delta-Ni3Sb, with the a axis shorter than b by r²SCAN (remark: not checked against measurements) → aa component of the squared intraband plasma frequency, (ħω_p,aa)² 33.8 eV², b-axis Drude plasma energy squared 17.9 eV², (ħω_p,c)² 24.9 eV²
amorphous In-Ga oxide (In:Ga = 1:1), O atom (of a hydroxyl; neighbours Ga at 1.94 Å (which has 5 O), In at 2.18 Å (6 O), In at 2.54 Å (6 O); H at 1.022 Å; 1.02 Å from the defect) at interstitial H (charge +1; as a hydroxyl; nearest metals Ga at 2.4 Å, Ga at 2.5 Å, In at 2.5 Å, In at 2.6 Å and Ga at 3.1 Å), 1 eV broadening, energy scale calibrated to ZnO's measured peak by r²SCAN with half a core hole (remark: not checked against measurements; a learned potential made the glass) → O K-edge XAS peak cross-section (1st of 2 peaks) 0.99 Mb, absolute height of the 2nd of 2 peaks in the oxygen K-edge absorption spectrum 1.44 Mb
amorphous In-Ga-O with In:Ga = 3:1, O atom (bonded to 3 In at 2.08 to 2.21 Å), defect-free, quenched sample 2 by LAK on r²SCAN geometries (remark: such values missed their lab check; a learned potential made the glass) → ¹⁷O quadrupole coupling constant (C_Q) 4.63 MHz
monoclinic HfO2, iron at an interstitial site, charge +3, 3 unpaired electrons, no free-carrier scattering, averaged over directions by HSE06 (partly with r²SCAN force constants) + T-matrix and Boltzmann transport (remark: the same calculation in r2SCAN missed its lab check on dopants that give free carriers; the defect's scattering is probably a little low; leaves out scattering by the defect's spin or reorientation; the host's anharmonic force constants fit less well than usual) → lattice contribution to the thermal conductivity at 300 K with 1 × 10¹⁷ defects per cm³ 13.1 W/m-K, phonon thermal conductivity at 300 K and a defect density of 1 × 10¹⁸ cm⁻³ 13.0 W/m-K, κL at 300 K with 1 × 10¹⁹ defects/cm³ 12.6 W/m-K, κph (T = 300 K, N_def = 1 × 10²⁰ cm⁻³) 10.3 W/m-K, lattice part of the thermal conductivity at 300 K with 1 × 10²¹ defects per cm³ 5.38 W/m-K
beta-Si3N4, complex of an oxygen dopant on a nitrogen site and a nitrogen vacancy, charge +1, spin 1/2, on the N site with 3 Si at a mean 1.73 Å and the N site with 3 Si at a mean 1.74 Å, about Cs symmetry, nucleus: Si with 3 N at 1.72 to 1.75 Å, 2.71 Å from the atom with the most spin by DD-PBE0 on HSE06 geometries (remark: this charge is never the stable one; the isotropic part lacks core polarization) → Fermi-contact hyperfine coupling a for silicon-29 -243 MHz, b(²⁹Si) (A∥ = a + 2b) -19.0 MHz
gas-phase dissociation BMe2(iPr)⁺ → BMe(iPr) + CH3⁺ by ωB97M-V//ωB97X-D3(BJ) (remark: not checked against measurements) → ΔE_diss(0 K) 5.32 eV
breakup of the free negative ion GaOCl⁻ into GaO and Cl⁻ fragments by ωB97M-V//ωB97X-D3(BJ) (remark: not checked against measurements) → ΔE_diss(0 K) 1.84 eV
zinc blende Si0.5Ge0.5, complex of a boron dopant on a silicon site and a silicon vacancy, an ordered alloy, charge 0, spin 1/2, about Cs symmetry, nucleus: B with 4 Ge at 2.07 to 2.18 Å, part of the defect, 6.01 Å from the atom with the most spin by DD-PBE0 on HSE06 geometries → ¹¹B isotropic HFCC 0.76 MHz, ¹¹B anisotropic hyperfine constant b (A∥ = a + 2b) 0.57 MHz, nuclear quadrupole coupling constant of ¹¹B 0.51 MHz, Voronoi atomic spin population ρ 0.006 electrons
gaseous POI, name: iodooxophosphorus by ωB97X-D3(BJ) → zero-point energy 0.121 eV
GaN, bromine dopant on a nitrogen site by r²SCAN → Bader charge on Br for defect charge state q = +2 -0.56 e
gaseous CrO(OH)⁺, triplet, cation of: hydroxooxochromium by ωB97X-D3(BJ) → shortest centre–ligand Cr–O bond distance 1.508 Å, max. central atom-ligand distance d(Cr-O) 1.707 Å, O–Cr–O angle 139 °
freestanding (11-20)-oriented film of wurtzite AlN (P63mc, 10 cation layers thick), with 3 H2O taken up on each face per 27 Å² cell by r²SCAN+rVV10 (remark: not checked against measurements) → relative polar displacement (film center/bulk, along P_bulk) 100 %, magnitude of the in-plane relative cation–anion displacement in the middle of the slab 0.590 Å, magnitude of the out-of-plane cation–anion polar displacement at the film center 0.000 Å
atomic oxygen adsorbed as a layer on Si-terminated tetragonal WSi2(112), 1.24 nm² cell by RPBE//rev-vdW-DF2 (remark: not checked against measurements; the surface itself rearranges; may be far too high, as forms that rebuild the surface were set aside) → average formation energy per adsorbed species at 12.1 per square nanometre, relative to O2 in the gas phase -3.24 eV, average formation energy per adsorbed species at 12.9 per square nanometre, relative to O2 in the gas phase -3.22 eV, average formation energy per adsorbed species at 14.5 per square nanometre, relative to O2 in the gas phase -3.17 eV, average formation energy per adsorbed species at 16.1 per square nanometre, relative to O2 in the gas phase -3.11 eV
clean W(110) surface, Ru atom (bonded to 4 W of the surface) of reacted RuO4 (split into Ru (on W) and 4 × O (on W)), coverage 0.88 per nm² by RPBE ΔSCF on r²SCAN+rVV10 geometries (remark: its lab check passed, but had no case like this; its calibration, in a metal, may not carry over; other products may be lower; less sure for a transition metal in a compound) → Ru 3d5/2 core-level binding energy (CLBE, Fermi-level reference, aligned to one measured peak) 278.94 eV
one Zr atom on free-standing graphene with a six-atom hole (one ring) whose 6 rim atoms are replaced by N by rev-vdW-DF2 on r²SCAN+rVV10 geometries (remark: the same calculation in r2SCAN+rVV10 missed its lab check) → adsorption energy at the most stable site, relative to the isolated atom (positive = bound) 8.45 eV, ΔE at the most stable site, relative to an adatom on the defect-free sheet -6.30 eV
gas-phase reaction cyclo[C(CH2CH3)CH2CH2CH2CH] → cyclo[C(CH2CH3)CHCH2CHCH] + H2 by r²SCAN-D4//PBE0-D3(BJ) (remark: the same calculation in ωB97M-V missed its lab check on main-group barriers) → ΔH‡(298 K), single step 221.5 kJ mol⁻¹